Compound & Space group & System & Theory & Result \\
\hline
MgTi2N3 & P-3m1 & - & Meep, on r²SCAN & wire-grid polarisation extinction ratio for 248 nm light 50.1 dB; WGP transmittance at 248 nm 39 % \\
monoclinic As2Te3 & P21/c, No. 14 & temperature: 300, bands: hse06, doping: 19 & Boltzmann transport at a constant relaxation time (r²SCAN's bands fitted to HSE06's, with spin-orbit coupling) & S (ne = 10¹⁹ cm⁻³, T = 300 K, constant τ) -359 μV K⁻¹; conductivity mass of electrons (n = 10¹⁹ cm⁻³, T = 300 K) 0.49 m_0; n-type complexity factor Nv*K* at 300 K and n = 10¹⁹ cm⁻³ 5.9; maximum n-type power factor at 300 K (τ = 10 fs) 16.2 μW/(cm K²); peak thermoelectric power factor (PF) for electrons along the most favorable axis at 300 K with a constant relaxation time of 10 fs 25.1 μW/(cm K²); peak σS² along the most favorable axis relative to σS² along the least favorable axis at equal n-type doping (300 K) 2.2 \\
rhombohedral Zr3Te4 & R3m, No. 160 & (0001) face & r²SCAN+rVV10 & surface energy per unit area 0.19 J/m^2 \\
AlPO4 & P21 & (10-1) surface & r²SCAN+rVV10 & IP 7.81 eV \\